formula & symmetry & case & experiment & theory & remark & result \\
\hline
IrPtS2Te2 & Cm & +1.5% biaxial strain in the (001) plane, other dimensions held & - & PBE+D3(BJ) & - & mean distance to the nearest neighbour 2.509 Å; shortest distance from Te to its first shell of neighbours 2.602 Å; longest distance from Te to its first shell of neighbours 2.646 Å \\
Co$_{4}$Pd & Cmcm & -3% uniaxial strain along [100] & - & SevenNet-l3i5 (machine-learned potential) & - & energy relative to the unstrained cell 4.572 meV/atom; uniaxial stress, positive in tension -4.354 GPa \\
Fe2CoPd & P4/mmm & -0.5% biaxial strain in the (001) plane & - & PBE & - & net magnetic moment 1.90 μB/atom \\
brookite TiO2 & Pbca & -2% uniaxial strain along [001] & unstrained TiO2 (anatase, I41/amd): hole mass 0.8 m_e (298 K) & LDA & - & hole mass (harmonic mean over directions) 1.486 m_e \\
HfZrSeS$_{3}$O$_{2}$ & - & free-standing 2D crystal, -2% biaxial strain in its plane & - & PBE & - & hole mass (harmonic mean over directions) 0.342 m_e; energy relative to the unstrained cell 7.667 meV/atom; mean in-plane stress, positive in tension -2.764 N/m \\
RuCo$_{2}$NiSi$_{8}$ & Cmmm & +2% biaxial strain in the (001) plane, other dimensions held & - & PBE & - & density of states within about 0.4 eV of the Fermi level 0.366 states/eV per atom \\
CdZnTe$_{2}$ & P3m1 & -2.4% biaxial strain in the (0001) plane, other dimensions held & - & PBE & - & energy relative to the unstrained cell 11.24 meV/atom; mean in-plane stress, positive in tension -2.392 GPa \\
SnSi7C8 & Pm & +4.5% shear strain between [010] and [001] & - & HSE06@PBE & - & calculated band gap 2.34 eV \\
Zn2AsBr & R3m & +2.25% shear strain between [0001] and [1-100] & - & optB88-vdW & - & lowest optical phonon at the zone centre (negative if imaginary) 50.62 cm⁻¹ \\
C15 SrPd$_{2}$ & - & - & - & RPBE & - & density of states within about 0.2 eV of the Fermi level 0.445 states/eV per atom \\
In$_{4}$C$_{2}$Ge & R3m & - & - & rev-vdW-DF2 & - & lattice constant a 3.579 Å; lattice constant c 39.42 Å; density 6.331 g/cm³; mean distance to the nearest neighbour 2.439 Å; shortest distance from C to its first shell of neighbours 2.148 Å; longest distance from C to its first shell of neighbours 2.409 Å \\
GaB$_{12}$C$_{2}$ & R$\bar{3}$m & +2.4% uniaxial strain along [0001] & - & PBEsol & - & calculated band gap 0.00 eV \\
La4PbSb2 & I-42d & +2.4% biaxial strain in the (001) plane, other dimensions held & - & PBE & - & mean distance to the nearest neighbour 3.268 Å; shortest distance from La to its first shell of neighbours 3.255 Å; longest distance from La to its first shell of neighbours 3.899 Å \\
Sr$_{3}$AsCl$_{3}$ & Pm$\bar{3}$m & on the lattice of Sr3PCl3 & - & PBE+D3 & - & calculated band gap 1.46 eV \\
LaIn3Si2 & P6/mmm & - & - & r2SCAN & doubtful: it includes the strain energy of another functional's geometry & formation energy 0.02 eV/atom \\
Pt$_{5}$NiGe$_{2}$Si$_{2}$ & Cm & - & - & PBE & - & density of states at the Fermi level 0.388 states/eV per atom \\
Sb$_{2}$GaP$_{2}$As & P3m1 & - & - & r2SCAN & - & density of states within about 0.2 eV of the Fermi level 0.181 states/eV per atom \\
2H-WSe2 & P63/mmc & -3.6% uniaxial strain along [0001] & - & MACE-MPA-0+D3(BJ) (machine-learned potential) & - & energy relative to the unstrained cell 8.258 meV/atom; uniaxial stress, positive in tension -3.771 GPa \\
Sn$_{2}$ScTaO$_{6}$ & Fm$\bar{3}$m & at 5 GPa & - & r2SCAN & - & lattice constant a 8.043 Å; density 7.141 g/cm³; mean distance to the nearest neighbour 2.151 Å; shortest distance from O to its first shell of neighbours 1.967 Å; longest distance from O to its first shell of neighbours 2.054 Å; change in volume -2.689 % \\
K$_{2}$Te & Fm$\bar{3}$m & +3.6% shear strain between [001] and [110] & - & PET-MAD-S 1.6 (machine-learned potential) & - & energy relative to the unstrained cell 1.105 meV/atom; shear stress 0.227 GPa \\
Ba4InNbO8 & C2/m & at 12 GPa & - & GLLB-SC & - & hole mass (harmonic mean over directions) 1.568 m_e \\
MgZnO$_{2}$ & P3m1 & at 8 GPa & Mg0.5Zn0.5O (alloy): band gap 4.5 eV (film) & GW (G₀W₀@PBE) & - & calculated band gap 3.68 eV \\
MnPt$_{2}$Ni$_{9}$ & P4/mmm & - & - & PET-OMat-S (machine-learned potential) & - & shear modulus (Hill average) 86.53 GPa; Young's modulus (Hill average) 225.6 GPa; elastic constant C11 263.5 GPa; elastic constant C12 157.5 GPa; elastic constant C13 154.4 GPa; elastic constant C33 260.7 GPa \\
SnSiO$_{4}$ & Cmmm & - & - & SevenNet-l3i5 (machine-learned potential) & - & volume 10.1 Å³/atom \\